LiIrPtSn₂Ge₂ in R3m was studied in a learned potential, on a structure that the potential relaxed and DFT didn't, where its volume of the MLFF-optimized structure without DFT optimization equals 17.36 A^3/atom, its formation energy from a machine-learning potential on its own relaxed structure without DFT relaxation equals -0.350 eV per atom and its ΔE_MLIP vs. competing phases (MLIP-relaxed, not DFT-relaxed) equals 89 meV/atom.